- monoclinic ZrO2 in P21/c, Nb on Zr's site next to Y on Zr's site, charge -1, spin 1/2, about C1 symmetry: DD-PBE0 on HSE06 geometries N↑ − N↓ summed over all Nb atoms 0.75 electrons, N↑ − N↓ summed over all O atoms 0.20 electrons, N↑ − N↓ summed over all Y atoms 0.00 electrons, N↑ − N↓ summed over all Zr atoms 0.06 electrons